First-principles data

* trigonal Mg₂Pd₃Sn [P-3m1]: PET-OMat-S (machine-learned potential) B0 102 GPa
* monoclinic Hf₂ZrTiO₈ [C2/m], neutral O vacancy (V_O) (next to 1 Hf, 1 Ti and 1 Zr), cell size N_atoms = 36: PBEsol calculated maximum gap around the Fermi energy 2.456 eV, calculated HOMO-LUMO gap 0.045 eV
* trigonal SrMg₂F₆ [P-31m], (11-20) surface plane, 5.2 Å thick: HSEsol electron affinity 1.67 eV
* cubic NbCo₄Cu [F-43m]: PBEsol+DMFT max. long-lived d moment (PM state) 0.446 μB, maximum equal-time d-shell moment 1.758 μB
* Cu₈Al, (100) thin film, film thickness ~8 Å, {110}-oriented with respect to the parent cubic axes: HSE06 workfunction 4.38 eV
* monoclinic InAl₂Sb₃ [Cc], (010) surface plane, 13.3 Å thick: WC calculated lowest direct band-gap energy E_dir 1.031 eV
* rhombohedral Ga₂AlB₂As₅ [R3m], Ge substitutional on Ga (Ge_Ga) (site 2 of 2), 1 out of 6: PBEsol substitutional energy 1.19 eV
* tetragonal MgNi₂Al [P4/mmm], (110) surface plane, 4.1 Å thick: PBEsol surface formation energy 1.61 J/m²
* rhombohedral In₆Sn [R-3]: PBEsol B0 45 GPa
* Ta4Ir [I4/m]: vdW-DF2 (remark: doubtful: it includes the strain energy of another functional's geometry) ΔEf -0.26 eV atom⁻¹
* tetragonal Ti₄Pt₄GeSi₃ [I-42m]: r2SCAN calculated maximum gap around the Fermi energy 1.081 eV, calculated HOMO-LUMO gap 1.081 eV
* B2 CoAl [Pm-3m], vanadium substitutional on Co, 1 out of 16: r2SCAN (remark: doubtful) unit cell dimension a 2.847 angstrom, doped-site bond distance d_avg, averaged over the 8 nearest neighbours 2.536 angstrom, change in average atomic volume 2.590 %